bond-breaking step that turns adsorbed AlCl₃ into adsorbed AlCl₂ plus chlorine adatom on Al/Sc-terminated Al₃Sc(111) / r2SCAN+rVV10//rev-vdW-DF2 (remark: this method puts whole depositions too far uphill) / reaction energy (each species adsorbed separately): -0.25 eV
the reaction Al(CH3CH(CH2)CH3)3I* → Al(CH3CH(CH2)CH3)2I* + CH3CH(CH2)CH3* on Al-terminated Al3Ta(110) / r2SCAN+rVV10//rev-vdW-DF2 (remark: the same calculation in rev-vdW-DF2 missed its lab check; only an estimate, as no saddle converged) / activation barrier from the adsorbed reactant: 0.59 eV